Calculations on the (010) surface plane of monoclinic Mo6NbW3 [P2_1/m, No. 11] (film 4.4 angstroms in thickness) with HSE06 yield a calculated bandgap energy of 0.00 eV.

Calculations on Mo4Pd7Pt [C2] with AM05 (remark: doubtful: it includes the strain energy of another functional's geometry) yield an enthalpy of mixing ΔH_mix from the Immm end members MoPt2 and MoPd2 of -6.267 meV per atom.

Calculations on the (010) surface of GdFeC2 [Amm2] (13.5 Å film) with PBEsol (remark: doubtful) yield an average nearest-neighbor distance of 1.807 angstrom, a film thickness (nucleus to nucleus) of 12.45 angstrom and a shortest interatomic distance d_min of 1.371 angstrom.

With MACE-MPA-0 (machine-learned potential), we obtain for TiIrPt [P63/mmc] an isotropic shear modulus μ (Hill approximation) of 77.39 GPa, a Young's modulus (Voigt–Reuss–Hill average) of 210.6 GPa, a stiffness matrix element C11 of 355.4 GPa, a stiffness matrix element C12 of 252.0 GPa, a stiffness matrix element C13 of 133.5 GPa and a stiffness matrix element C33 of 520.7 GPa.

With PBEsol, we obtain for neutral Va_In in L21 Au2ErIn (calculated in a cell of 32 atoms) a mean outward displacement of first-shell atoms from the defect site of 0.012 angstrom and a max. displacement of host atoms of 0.042 angstrom.

With vdW-DF2, we obtain for tetragonal NbPd4 [I4/m, No. 87] a density of states within about 0.4 eV of the Fermi energy of 0.759 states/eV per atom.

Calculations on Sb_Se (site 3 of 4) in wurtz-kesterite GeLi2Se4Zn (substituted fraction x = 1/16) with PET-OMat-S (machine-learned potential) yield a substitution energy E_sub of 2.27 eV.

Calculations on Sn substituting for Te in TeO3 [R-3c] (1 in 8) with MS-B86bl yield a total spin magnetic moment of the cell of 2 Bohr magnetons and a maximum atom-resolved spin moment of 0.173 Bohr magnetons.